1. orthorhombic Cd2ZnSe2S (#36), Mn_i defect: r2SCAN+rVV10 (remark: may include the filling of a band, with the framework broken) Eb of one added Mn atom -2.16 eV
2. rhombohedral Sc5Zr3N8 (#166), Mn_i defect: r2SCAN Eb of one added Mn atom -6.96 eV, ΔV_rel(Mn_i) 16.0 Å^3, change in total cell magnetisation on addition of one manganese atom 3.48 μ_B
3. β-CdP2 (P43212), interstitial Mn: r2SCAN (remark: with the framework broken) Eb of one added Mn atom -1.71 eV
4. tetragonal ZrNi2Si2 (#139), Mn_i defect: r2SCAN (remark: with one Ni atom pushed out of its site, with the framework broken) Eb of one added Mn atom -2.82 eV
5. andalusite-type Al2GeO5, Mn_i defect: r2SCAN (remark: with the framework broken) Eb of one added Mn atom -1.40 eV